NiBe3Al2 (P63/mmc, No. 194) | r2SCAN with the coupling to phonons | r2SCAN Sommerfeld coefficient 2.49 mJ/(mol K²)
Al9Sb7Te3 (Cm, No. 8) | r2SCAN+rVV10 | magnetization M 0.00 μB/atom
BaBi2OF10 (P-1, No. 2) | r2SCAN+rVV10 | shear modulus μ 21 GPa | Young's modulus 54 GPa
TiRuIrAl (F-43m, No. 216) | Meep, on r2SCAN with the gap of HSE06 | extinction ratio of the wire-grid polarizer at 365 nm 51.8 dB | transmittance of the wire-grid polarizer at 365 nm 53 %
SrMg(TeO3)2 (Pnma, No. 62) | a fit to the RPA's screening (on r2SCAN's bands) | screening wave vector 1.34 Å⁻¹
Zn2BiSb3 (P41, No. 76), temperature: 300 | r2SCAN meta-GGA | κL,c(300 K) from DFT (r2SCAN) + phonon BTE 3.59 W m⁻¹ K⁻¹
Cs2BeGeTe4 (C2/c, No. 15) | r2SCAN+rVV10 | formation energy from the elements -0.72 eV/atom
NbO2 (niobium dioxide) (Pnma, No. 62) | r2SCAN meta-GGA | formation energy from the elements -2.63 eV/atom [experiment: NbO2 (I41/a): formation enthalpy -799 kJ/mol (298 K)]
Th3O2S3 (I4/mmm, No. 139) | r2SCAN+rVV10 | magnetization M 0.00 μB/atom
Y2Ir3Al (R-3m, No. 166) | r2SCAN meta-GGA | direction-averaged CLTE at room temperature (full QHA with r2SCAN) 9.4 ×10⁻⁶ K⁻¹ | r²SCAN fraction of the positive part of CTE(300 K) compensated by modes with γi < 0 0.00 % | thermally induced film stress on silicon per unit temperature difference (from the r2SCAN expansion coefficient) 1.71 MPa/K
AgCu2TaSe4 (P-42m, No. 111), temperature: 600, bands: hse06, carriers: holes, doping: 19 | strained cells' levels (r2SCAN, without spin-orbit coupling) | deformation potential E_def of the valence band 0.9 eV
Ag8Os13Te26 (C2/m, No. 12), gap: HSE06, wavelength: 365, period: 100, width: 30, height: 150 | r2SCAN+rVV10, with independent particles | optical constant n of the film at a wavelength of 365 nm 3.46 | 365 nm k value of the film 2.36